Computed values

r2SCAN gives TlHfS₂Cl (P2₁/m) (-1.5% uniaxial deformation along [010]) (remark: without LO-TO splitting) a highest zone-center phonon frequency of 338 cm⁻¹. PBEsol predicts that Mn₃FeNi₂ (P4/mmm) (+3% biaxial (110) strain at constant perpendicular cell length) (remark: without LO-TO splitting) has a highest zone-center phonon frequency of 270 cm⁻¹. SevenNet-l3i5 (machine-learned potential) gives SrCaCuGa (R3m) (remark: without LO-TO splitting) a highest zone-center phonon frequency of 188 cm⁻¹. PET-OMAD-S+D3(BJ) (machine-learned potential) predicts that Hg₂Zn₃STe₄ (R3m) (remark: without LO-TO splitting) has a highest zone-center phonon frequency of 311 cm⁻¹. r2SCAN predicts that stannite Cu₂HgSnTe₄ (remark: without LO-TO splitting) has a highest zone-center phonon frequency of 187 cm⁻¹. EAM (force field) predicts that MgTi₂Pt₃ (P4/mmm) (remark: doubtful: it relaxed to a cell whose proportions differ from the given one's by over 8%; without LO-TO splitting) has a highest zone-center phonon frequency of 261 cm⁻¹. PBEsol gives Cs₂Ac₂SeS₃ (Pm) (remark: without LO-TO splitting) a highest zone-center phonon frequency of 227 cm⁻¹. HSE06 gives LaBrClI (Pm) (sheared by +2.25% between the [100] and [010] axes) (remark: without LO-TO splitting) a highest zone-center phonon frequency of 208 cm⁻¹. HSE06 gives NbMoCN (R3m) (at 2.5 GPa) (remark: without LO-TO splitting) a highest zone-center phonon frequency of 736 cm⁻¹. HSE06 gives Y3Zn2Ga (P4/mmm) (remark: without LO-TO splitting) a highest zone-center phonon frequency of 161 cm⁻¹. EAM (force field) predicts that Zr4CoPd (P4/mmm) (remark: without LO-TO splitting) has a highest zone-center phonon frequency of 208 cm⁻¹. PBEsol predicts that La₆CoO₁₂ (R-3) (remark: without LO-TO splitting) has a highest zone-center phonon frequency of 541 cm⁻¹.